Calculated properties

1. monoclinic hafnium dioxide (space group P21/c, #14), Al_{Hf}–Al_{Hf}, charge -1, spin 1/2, about C1 symmetry, nucleus: Hf with 7 O at 2.03 to 2.32 Å, 4.81 Å from the atom with the most spin: r2SCAN on HSE06 geometries (remark: this charge is never the stable one) local spin population from Voronoi analysis 0.001 electrons
2. 4H-silicon carbide (space group P63mc, #186), S_{C}–Ti_{Si}, 4H polytype, charge 0, spin 1, on the quasi-cubic site of C and the quasi-cubic site of Si, about C3v symmetry, nucleus: Si with 3 C at 1.84 to 1.86 Å and 1 S at 2.16 Å, 3.73 Å from the atom with the most spin, mean of 3 alike: PBEsol on HSE06 geometries local spin population from Voronoi analysis 0.039 electrons